Simulation summary

r²SCAN+rVV10 predicts that a single CH4 molecule on freestanding single-layer h-BN with a 13-atom pore of the three rings around one B, its 9 edge atoms each terminated by one H (in its physisorption well on the way in) has a distance of its centre of mass from the sheet's mid-plane of 1.03 Å, a lateral distance of its centre of mass from the defect's centre of 0.08 Å, a Bader charge of the molecule of 0.00 e, a shortest distance from the molecule's H to the sheet's H of 2.42 Å, a shortest distance from the molecule's C to the sheet's H of 3.06 Å and a longest C-H bond length in the molecule of 1.092 Å.